| formula | symmetry | method | remark | highest optical phonon frequency at Γ [cm-1] |
|---|---|---|---|---|
| LuAlF6 | P42/mcm | r²SCAN | without LO-TO splitting | 680 |
| orthorhombic CdCsScSe$_{3}$ | Cmcm | r²SCAN | without LO-TO splitting | 245 |
| orthorhombic copper silver sulfide | Cmcm | HSE | without LO-TO splitting | 319 |
| triclinic Er$_{4}$Hf$_{3}$O$_{12}$ | P$\bar{1}$ | r²SCAN | without LO-TO splitting | 742 |
| wolframite-type ScTaO4 | P2/c | r²SCAN | without LO-TO splitting | 831 |
| orthorhombic NNbS | Pmmn | r2SCAN+rVV10 | without LO-TO splitting | 684 |
| tetragonal neodymium oxide bromide | P4/nmm | r2SCAN+rVV10 | without LO-TO splitting | 480 |
| trigonal Au$_{3}$Se$_{2}$Tl | P$\bar{3}$m1 | r2SCAN+rVV10 | without LO-TO splitting | 246 |